thermal ALD of IrSi on Si-terminated IrSi(011) (axes b < a < c) from Ir(EtCp)(cod), then Si3H8, doses: 10 Pa for 2 s then 100 Pa for 10 s, with 5 s purges, cod: 1,5-cyclooctadiene; a mean-field microkinetic model on r2SCAN+rVV10//rev-vdW-DF2 (worse than guessing on published processes) (remark: this model missed its lab check; growth from the precursor alone may be false; the model has no sink for the precursor's carbon, so any that stays limits growth; no growth of IrSi, with solid SiC favoured; that may be false, as this functional puts deposition too far uphill; not yet steady); net growth per cycle of iridium at a deposition temperature of 100 °C: 0.00 atoms/nm²; net growth per cycle of silicon at a deposition temperature of 100 °C: 0.00 atoms/nm²
one N atom replacing one O atom in amorphous In-Ga oxide (In:Ga atomic ratio 1:1), at an O site originally bonded to Ga at 1.90 Å, Ga at 1.92 Å, In at 2.24 Å; r2SCAN (remark: a learned potential made the glass; not checked against measurements, and a related check on crystals missed; a single hole may be bound too weakly; one site in one model; may include the glass's own relaxation; includes a lasting rearrangement of the glass); (1+/0) CTL below the CBM: 0.68 eV; (1+/0) CTL above the VBM: 0.92 eV
Σ41 (540)[001] symmetric tilt grain boundary in fcc Ag; r2SCAN (remark: not checked against measurements; a lower structure may exist; may depend on the cell's size); separation work with plain, relaxed crystal surfaces as the final state: 1.84 J m⁻²
an adlayer of PhEt on Mo(321), 1.67 nm² cell, PhEt: ethylbenzene; rev-vdW-DF2; work function of the adsorbate-covered surface at 2.4 per nm²: 3.23 eV; mean Bader charge per adsorbate at 2.4 per nm²: -1.34 e
In₂LiPt (space group Fm-3m, No. 225), r2SCAN structure; r2SCAN + SOC + Boltzmann transport with a constant mean free path (remark: the same calculation in r2SCAN missed its lab check); effective carrier density derived from the magnitude of the averaged Hall coefficient at 295 K: 2.32 ×10²² cm⁻³; carrier Hall mobility normalised to a mean free path of 1 nm at 295 K: 2.13 cm² V⁻¹ s⁻¹
otherwise adsorbate-free Si(001)-(2×1), reaction B(C2H5)2* → BC2H5* + H* + C2H4(g) (β-hydride elimination; the group's β H atom goes to a surface Si atom that is two bonds from its site) at the two atoms of one dimer (Si-B(C2H5)2 and Si-H), 2.36 nm² cell; r2SCAN+rVV10; ZPE(separated products) − ZPE(initial state): -0.23 eV
bare TiSi₂ (C54) (001), tricarbonyl(trimethylenemethane)ruthenium adsorbed on a full inhibitor layer of butylphosphonic acid (bound by BuPO3H2 → PC4H10O3* + H*; 3.8 per nm²), 1.57 nm² cell, gas at 10 Pa; transition-state theory on r2SCAN+rVV10 (remark: not checked against measurements; the slab has a lower form; with estimated vibrations); log10 of the fractional coverage of physisorbed or chemisorbed intact molecules in equilibrium with the gas at 250 °C, not counting reactions: -7.5
adsorbate-free Si(001)-(2×1) strained biaxially by −3.0% in the surface plane, reaction Al (adatom) + Si (top layer) → Al (top layer) + Si (adatom) (incorporation of an adatom), 2.22 nm² cell; r2SCAN+rVV10 (remark: includes a rearrangement of the surface); d_avg(Al–host) for the Al adatom's bonds: 2.49 Å